Pd3Te4 [Fd-3m]
functional: r2SCAN
ωln: 10.4 meV
clean-limit London penetration depth (r2SCAN): 65 nm
intrinsic coherence length ξ0 from r²SCAN: 1143 nm
r2SCAN product λ⟨ω²⟩ of EPC constant and mean square phonon frequency: 80 meV²

CsGaP₂ [P2₁2₁2₁, no. 19]
functional: Boltzmann equation in r2SCAN
relative coherence contribution to the lattice thermal conductivity at 300 K (BTE, r2SCAN): 4.18 %
κL anisotropy (max/min) at 300 K from the r²SCAN phonon BTE: 2.96
r2SCAN BTE phonon thermal conductivity κph in the direction of poorest heat conduction at 300 K: 0.63 W m⁻¹ K⁻¹
mean relative phonon linewidth at 300 K (BTE, r2SCAN): 1.50 %
lattice thermal conductivity (κxx + κyy + κzz)/3 at 300 K (r2SCAN, BTE): 1.43 W m⁻¹ K⁻¹

Cu₄Si₂SeS₅ [P1, no. 1]
functional: r2SCAN
crystal density: 4.23 g cm⁻³
E_compound − E_competing phases: 5 meV atom⁻¹
atomization energy per atom: 4.04 eV/atom

Ti3Ru2O11 [P-1]
functional: r2SCAN
magnetic moment per atom: 0.00 Bohr magnetons per atom

CaAl2O4 [Fd-3m]
functional: r2SCAN
ΔHf: -3.18 eV/atom
observed: CaAl2O4 (orthorhombic): formation enthalpy = -2326 kJ/mol

Ca₂La₂Ag₂Se₃S₃ [Pmn2₁, no. 31]
functional: Meep, on r2SCAN with the gap of HSE06
248 nm extinction ratio as a wire-grid polarizer: 52.8 dB
pass-axis transmittance of the wire grid at 248 nm: 42 %

CuPtGe₂O₇ [Cmmm, no. 65]
functional: r2SCAN+U
magnetic moment per atom: 0.00 Bohr magnetons per atom

ScBeB [P6₃/mmc, no. 194]
functional: r2SCAN+rVV10
crystal density: 3.10 g cm⁻³
E_compound − E_competing phases: 136 meV atom⁻¹
atomization energy per atom: 5.20 eV/atom
DOS at the Fermi level: 0.37 per eV per atom